Simulation summary

HSE06-D3(BJ)//r2SCAN+rVV10 run on a-HfO2 with 6.7 F/nm², reaction Hf* + 4 F* + 3 SiI4(g) → Hf vacancy + HfFI3(g) + 3 SiFI3(g) at a top Hf atom (originally bonded to 5 F and 1 O), A = 1.19 nm² per surface cell (remark: r2SCAN+rVV10 missed its lab check on which materials etch; one patch of a glass that a learned potential made; the surface is metastable, as it has a lower form) finished: overall reaction energy per atom removed = 3.51 eV
HSE06-D3(BJ)//r2SCAN+rVV10 run on bulk LaF3 (P-3c1), etch reaction LaF3(s) + HNMe2(g) → LaF2(NMe2)(g) + HF(g) (remark: only r2SCAN+rVV10 has a lab check's verdict) finished: overall reaction energy per atom removed = 5.83 eV
HSE06-D3(BJ)//r2SCAN+rVV10 run on β-ZrF4(-111) surface, reaction Zr* + 4 F* + 4 Al(CH3)3(g) → Zr vacancy + Zr(CH3)4(g) + 4 AlF(CH3)2(g) at a top Zr atom (originally bonded to 6 F), A = 1.80 nm² per surface cell (remark: r2SCAN+rVV10 missed its lab check on which materials etch) finished: overall reaction energy per atom removed = 3.78 eV
r2SCAN+rVV10 run on NiCl2 bulk phase (R-3m), etch reaction NiCl2(s) + SMe2(g) → NiCl2(SMe2)(g) finished: overall reaction energy per atom removed = 1.34 eV